Simulation summary

Compound & Symmetry & Case & Theory & Remark & Result \\
\hline
CGe₉ & Cm & - & r2SCAN & - & density of states within about 0.2 eV of the Fermi energy 0.054 states/eV per atom \\
GaAlN2 & Pmc21 & -3% uniaxial strain along [010], other dimensions held & PBEsol & without LO-TO splitting & highest phonon wavenumber at q = 0 (without LO–TO splitting) 742 cm⁻¹ \\